DFT results

Task: estimate the PBE+D4 result for the (100) face of tetragonal calcium diazenide (CaN2) (I4/mmm) (7.1 Å film).
Answer: density of states within about 0.2 eV of the Fermi level 0.406 states/eV per atom

Q: What does DFT (PBE) give for the (100) surface of WMoIn2As2 (C2/m) (9.3 Å film)?
A: The density of states within about 0.2 eV of the Fermi level is 0.743 states/eV per atom.

Q: What does DFT (PBEsol) give for a (010) film of NiCu5 (about 11 Å thick, with Au for the outermost Cu)?
A: The density of states within about 0.2 eV of the Fermi level is 0.373 states/eV per atom.

Q: What does DFT (PBEsol) give for a (110) slab of indium (In) (about 10 Å thick, with Li for the outermost In)?
A: The density of states within about 0.2 eV of the Fermi level is 0.417 states/eV per atom.

Q: What does DFT (PBE) give for MoPt2-type VNi2?
A: The density of states within about 0.2 eV of the Fermi level is 0.895 states/eV per atom and the mean Fermi velocity is 3.346 10⁵ m/s.

When MnO (Fm-3m) is measured, the ordered moment is 4.79 μB (for Mn).
Q: What does DFT (PBEsol) give for B1 manganese monoxide (remark: not the ground state)?
A: The density of states within about 0.2 eV of the Fermi level is 0.527 states/eV per atom, the mean Fermi velocity is 4.401 10⁵ m/s, the spin polarisation near the Fermi level is 29.54 % and the largest spin moment on one atom is 4.119 μB.

Q: What does DFT (r2SCAN) give for the (11-20) surface of delafossite PdCoO2 (R-3m) (4.2 Å film)?
A: The density of states within about 0.2 eV of the Fermi level is 0.605 states/eV per atom.

Q: What does WC give for the hexagonal Pt-Au compound PtAu(11-20) surface (P-6m2) (9.7 Å film) (remark: doubtful)?
A: The density of states within about 0.2 eV of the Fermi level is 0.676 states/eV per atom.